Calculated properties

formula, system, method, remark, result
w-AlN, "aluminum-site vacancy adjacent to aluminum-site yttrium (V_Al–Y_Al), spin magnetic moments of 3 and 2 μB in charge states 0 and -1, respectively", HISS, the spin is unsure; such values missed their lab check, "vertical emission energy for radiative capture of an electron by the defect in charge state 0 3.68 eV; vertical electron photoionization energy of the defect in charge state -1 5.11 eV; vertical PL energy, valence band hole captured by the defect at q = -1 1.51 eV; vertical valence-band-to-defect transition energy, initial charge 0 2.93 eV"
"transition state in the aqueous cleavage of the Sn-O bond of Sn(OH)3-OGa(OH)2(H2O) (a cluster model of an oxide of In, Ga, Zn or Sn, such as IGZO or ITO) by OH⁻", "3 further explicit waters, etchant at 1 mol/L, hydrolysis; at this point: Sn-O breaks", ωB97M-V/SMD//B3LYP-D4, -, Wiberg bond index of the Sn–O bond to the leaving group 0.06; IAO charge on the central Sn atom 1.95 e; IAO charge on the leaving O -0.90 e
a-GaZnO (Ga:Zn = 1:5), "H atom (neighbours Zn at 1.63 Å (which has 3 O), Zn at 1.67 Å (3 O); nearest O at 2.76 and 2.80 Å) at an O vacancy holding one H (charge +1; as H on metal; the missing O was bonded to 4 Zn; nearest metals Zn at 1.7 Å, Zn at 2.1 Å, Zn at 2.7 Å, Zn at 2.7 Å and Ga at 3.2 Å)", LAK on r2SCAN geometries, "such values missed their lab check, which had only other elements; a learned potential made the glass", ²H quadrupole coupling constant C_Q 0.052 MHz; EFG asymmetry parameter η 0.83
amorphous HfO2 surface with an OH density of 6.7 nm⁻², "tetrakis(dimethylamido)hafnium adsorbed on a full inhibitor layer of ethanol (bound by EtOH + OH* → C2H5O* + H2O; 5.9 per nm²), at a gas pressure of 10 Pa, in a 1.19 nm² simulation cell", transition-state theory on HSE06-D3(BJ)//r2SCAN+rVV10, not checked against measurements; one patch of a glass that a learned potential made; with estimated vibrations, "log10 of the equilibrium fractional coverage by the intact molecule at 250 °C, ignoring reactions -7.3"
bare C54-phase TiSi2(001), "surface Ti atom (bonded to 8 Si, and to O of the adsorbate; 0.1 Å above the adsorbate-free surface's top heavy atom; one of 2 alike) beside reacted MoO2Cl2 (split into ClMoO2 (on Si and Ti) and Cl (on Ti)), coverage = 0.64/nm2", RPBE ΔSCF on r2SCAN+rVV10 geometries, "its lab check passed, but had no case like this; the thin slab distorts; the surface is metastable, as it has a lower form; other products may be lower", Ti 2p3/2 core-level shift with respect to the substrate line 0.79 eV
amorphous In-Ga-Zn-O (In:Ga:Zn = 2:3:1), "O atom (bonded to 3 Ga and 1 Zn; to 2 Ga and 1 Zn without the defect; 3.01 Å from the defect) at interstitial H (charge -1; as H on metal; nearest metals Zn at 1.6 Å, Ga at 1.9 Å, Zn at 2.3 Å, Ga at 2.8 Å and Ga at 3.0 Å)", r²SCAN, such values missed their lab check; a learned potential made the glass; usually not the lowest form at this charge, ¹⁷O quadrupolar coupling constant C_Q -2.21 MHz; EFG asymmetry parameter η 0.38
Pb-doped α-PbO2-type TiO2 (1 Pb_Ti + 1 V_O per 16 f.u.), "lowest-energy config. found, stress σ = 0, s.g. P1", r2SCAN+rVV10, not checked against measurements; the α-PbO2-type cell is partly reconstructed; the α-PbO2-type cell's phonons weren't tested, smallest lattice constant 4.553 Å; middle lattice parameter 4.924 Å; largest unit cell length 5.508 Å; cell volume divided by the number of formula units 30.87 Å³; maximum displacement d_max from ideal sites 0.68 Å
"Be-substituted ZnO (P63mc, Zn-site dopant fraction 6.25%, dopant concentration 2.6×10²¹ cm⁻³)", "periodic dopants in charge state q = 0, undoped lattice parameters from r2SCAN, w/o SOC", LAK on r2SCAN geometries, not checked against measurements, "conduction band velocity normalized to the undoped band's at the level one electron per dopant would reach (corrected for the dopant array's band folding) 0.96; spectral weight retained by the unfolded CB at the energy that one electron per dopant would fill it to 95 %; Be contribution to the conduction band at the energy reached by filling it with one electron per dopant 1.1 %; percentage contribution of the replaced atom to the undoped conduction band, at the level it would fill to if each dopant gave one electron 2.7 %"